Calculated properties

Compound, Space group, Case, expt., Functional, Result
ReMn, Pnma, no spin, -, DFT-r2SCAN, density ρ 15.82 g cm⁻³; cohesive energy per atom 5.10 eV atom⁻¹; total density of states (TDOS) at EF 1.033 per eV per atom
Li₂MnCl₄, "Imma, No. 74", -, -, r2SCAN+U+rVV10, density ρ 2.48 g cm⁻³; decomposition energy ΔEd (compound minus competing phases) -1 meV atom⁻¹
Sb₂Te₃Se, "P1̄, No. 2", -, -, r2SCAN+rVV10, density ρ 6.17 g cm⁻³; decomposition energy ΔEd (compound minus competing phases) 44 meV atom⁻¹; cohesive energy per atom 2.75 eV atom⁻¹; total density of states (TDOS) at EF 0.31 per eV per atom
HgAsO₃, "P3̄1m, No. 162", -, -, r2SCAN+D4, density ρ 6.89 g cm⁻³; decomposition energy ΔEd (compound minus competing phases) -16 meV atom⁻¹
MgH₅S₃O₁₁F₃, "P1, No. 1", -, -, r2SCAN+rVV10, density ρ 2.23 g cm⁻³; decomposition energy ΔEd (compound minus competing phases) 24 meV atom⁻¹; cohesive energy per atom 4.08 eV atom⁻¹
GdAuSi, P63/mmc, -, -, DFT-PBE, density ρ 9.89 g cm⁻³; decomposition energy ΔEd (compound minus competing phases) -102 meV atom⁻¹; cohesive energy per atom 4.60 eV atom⁻¹; total density of states (TDOS) at EF 0.37 per eV per atom
Sc₂Br₃, "C2/m, No. 12", -, -, r2SCAN+rVV10, density ρ 3.94 g cm⁻³; decomposition energy ΔEd (compound minus competing phases) -18 meV atom⁻¹; cohesive energy per atom 4.20 eV atom⁻¹
PrPtH5, Pmc21, -, -, DFT-r2SCAN, density ρ 7.99 g cm⁻³; decomposition energy ΔEd (compound minus competing phases) 25 meV atom⁻¹
CdI2-type VI₂, "P3̄m1, No. 164", -, density = 5.26 g/cm³, r2SCAN+U, density ρ 4.84 g cm⁻³
CuMn₂SnSe₄, "I4̄2m, No. 121", -, -, DFT-PBE, density ρ 4.95 g cm⁻³; decomposition energy ΔEd (compound minus competing phases) 67 meV atom⁻¹; cohesive energy per atom 3.46 eV atom⁻¹; total density of states (TDOS) at EF 0.51 per eV per atom
anti-Th3P4-type Sm₄Bi₃, -, -, -, DFT-r2SCAN, density ρ 9.32 g cm⁻³; decomposition energy ΔEd (compound minus competing phases) 36 meV atom⁻¹; total density of states (TDOS) at EF 0.62 per eV per atom
hexagonal Y(OH)3, P63/m, -, density = 3.81 g/cm³ (hexagonal), r2SCAN+rVV10, density ρ 3.91 g cm⁻³; decomposition energy ΔEd (compound minus competing phases) -28 meV atom⁻¹; cohesive energy per atom 4.99 eV atom⁻¹
RbCuS, P42/m, -, -, DFT-r2SCAN, density ρ 3.95 g cm⁻³; decomposition energy ΔEd (compound minus competing phases) 124 meV atom⁻¹; cohesive energy per atom 3.29 eV atom⁻¹; total density of states (TDOS) at EF 0.25 per eV per atom
TbZrF₇, "P2₁/m, No. 11", -, -, DFT-PBE, density ρ 4.36 g cm⁻³; decomposition energy ΔEd (compound minus competing phases) -17 meV atom⁻¹
CaCu5-type ThCo₅, -, -, -, DFT-r2SCAN, density ρ 10.31 g cm⁻³; cohesive energy per atom 4.94 eV atom⁻¹
AgIn₅Se₈, "P4̄2m, No. 111", -, -, r2SCAN+rVV10, density ρ 5.52 g cm⁻³; decomposition energy ΔEd (compound minus competing phases) 6 meV atom⁻¹; cohesive energy per atom 3.34 eV atom⁻¹
AgZnVO₄, "Pc, No. 7", -, -, DFT-r2SCAN, density ρ 4.43 g cm⁻³; cohesive energy per atom 4.70 eV atom⁻¹
In(TeO₃)Br, "P2₁/c, No. 14", -, -, r2SCAN+rVV10, density ρ 5.95 g cm⁻³; decomposition energy ΔEd (compound minus competing phases) -12 meV atom⁻¹; cohesive energy per atom 3.89 eV atom⁻¹
KAuSe₂, "P4/mbm, No. 127", -, -, optB86b-vdW, density ρ 6.03 g cm⁻³; decomposition energy ΔEd (compound minus competing phases) -38 meV atom⁻¹
K₂HfS₃, "Cmc2₁, No. 36", -, -, DFT-r2SCAN, density ρ 3.39 g cm⁻³; decomposition energy ΔEd (compound minus competing phases) 6 meV atom⁻¹; cohesive energy per atom 4.55 eV atom⁻¹
ErPt₂Si₂, "P4/nmm, No. 129", -, -, DFT-PBE, density ρ 11.82 g cm⁻³; decomposition energy ΔEd (compound minus competing phases) -56 meV atom⁻¹; total density of states (TDOS) at EF 0.47 per eV per atom
Cs₂PoCl₆, "Fm3̄m, No. 225", -, density = 3.82 g/cm³ (face-centered cubic), r2SCAN+rVV10, density ρ 3.99 g cm⁻³; decomposition energy ΔEd (compound minus competing phases) -89 meV atom⁻¹; cohesive energy per atom 3.02 eV atom⁻¹
cubic perovskite CsCaCl₃, "Pm3̄m, No. 221", -, density = 2.9 g/cm³, DFT-PBE, density ρ 2.84 g cm⁻³; decomposition energy ΔEd (compound minus competing phases) -15 meV atom⁻¹; cohesive energy per atom 3.71 eV atom⁻¹
Li₂VBr₄, "Cmmm, No. 65", -, -, r2SCAN+U+rVV10, density ρ 4.02 g cm⁻³; decomposition energy ΔEd (compound minus competing phases) 0 meV atom⁻¹
Ta₃O₇F, "Cmmm, No. 65", -, -, DFT-r2SCAN, density ρ 7.17 g cm⁻³; decomposition energy ΔEd (compound minus competing phases) 69 meV atom⁻¹; cohesive energy per atom 7.15 eV atom⁻¹
(POCl3)(Cl2), P21/m, -, -, r2SCAN+D4, density ρ 1.85 g cm⁻³; decomposition energy ΔEd (compound minus competing phases) 14 meV atom⁻¹
LiMgAlF6, P-31c, -, -, DFT-r2SCAN, density ρ 3.32 g cm⁻³; decomposition energy ΔEd (compound minus competing phases) 31 meV atom⁻¹; cohesive energy per atom 5.04 eV atom⁻¹
SrCuIO6, P2/m, -, -, DFT-r2SCAN, density ρ 5.01 g cm⁻³; decomposition energy ΔEd (compound minus competing phases) 116 meV atom⁻¹; cohesive energy per atom 3.74 eV atom⁻¹
V₃ReOs₂Be₂, "C2, No. 5", -, -, DFT-PBE, density ρ 12.19 g cm⁻³; decomposition energy ΔEd (compound minus competing phases) 58 meV atom⁻¹; cohesive energy per atom 6.30 eV atom⁻¹; total density of states (TDOS) at EF 0.48 per eV per atom
NaLuO₂, "I4₁/amd, No. 141", -, -, r2SCAN+rVV10, density ρ 7.61 g cm⁻³; decomposition energy ΔEd (compound minus competing phases) 14 meV atom⁻¹; cohesive energy per atom 5.95 eV atom⁻¹
PtSc₂MoO₆, "Cmmm, No. 65", -, -, DFT-r2SCAN, density ρ 6.79 g cm⁻³; decomposition energy ΔEd (compound minus competing phases) 334 meV atom⁻¹; cohesive energy per atom 6.10 eV atom⁻¹
TiSnS3, P21/m, -, -, r2SCAN+rVV10, density ρ 3.84 g cm⁻³; cohesive energy per atom 4.59 eV atom⁻¹